the reaction N2H4* → NH2NH* + H* on Ru(0001) precovered with 2.5 acac per nm², 1.59 nm² cell, acac: acetylacetonate | rev-vdW-DF2 (remark: this method missed its lab check on clean surfaces' barriers; the barrier may be too high, as the path starts above the reactants' lowest state) | activation barrier relative to the adsorbed reactant 1.20 eV | reverse activation barrier from the separately adsorbed products 0.85 eV
amorphous oxide with a metal composition of In:Ga:Zn = 1:3:6, O atom (neighbours Ga at 1.76 Å (which has 3 O), In at 2.08 Å (5 O), Zn at 2.11 Å (4 O); 3.23 Å from the defect) at an O vacancy (charge +2; the missing O was bonded to 2 Ga and 2 Zn; nearest metals Zn at 2.4 Å, Ga at 2.4 Å, Zn at 2.5 Å, Ga at 3.0 Å and Zn at 3.1 Å), 1 eV broadening, energy scale calibrated to ZnO's measured peak | LAK with a full core hole on r²SCAN geometries (remark: such values missed their lab check; a learned potential made the glass) | rising-edge energy at 0.25 Mb in the O K-edge absorption spectrum 530.78 eV | absorption-weighted mean photon energy ⟨E⟩ at the O K edge from 528 to 548 eV 538.37 eV | energy of the 1st of 4 peaks in the oxygen K-edge X-ray absorption spectrum 532.3 eV | energy of the 2nd of 4 peaks in the O K-edge XANES 534.7 eV | O K-edge XAS peak energy E_peak (3rd of 4) 540.8 eV | O K-edge XAS peak position (4th of 4 peaks) 545.0 eV
bare (010) surface of NiSi (space group Pnma, b < a and b < c), surface Ni atom (bonded to 3 Si, and to N of the adsorbate; level with the adsorbate-free surface's top heavy atom) beside intact adsorbed NO, coverage 0.89 per nm² | PBEsol ΔSCF on r²SCAN+rVV10 geometries (remark: its lab check passed, but had no case like this; the thin slab distorts; the surface is metastable, as it has a lower form; its calibration, in a metal, may not carry over; at best metastable, as a reacted form is lower) | Ni 2p3/2 core-level binding energy (CLBE, Fermi-level reference, aligned to one measured peak) 852.69 eV
adsorbate-free Mo(110) surface, ordered monolayer of the phosphonic acid C18H39O3P (R-PO(OH)2 → RPO3* + H2, R = octadecyl), 4.09 molecules per nm², 2 per cell | optB88-vdW on rev-vdW-DF2 geometries (remark: not checked against measurements; noisy by about 0.05 eV) | bare-substrate work function 4.85 eV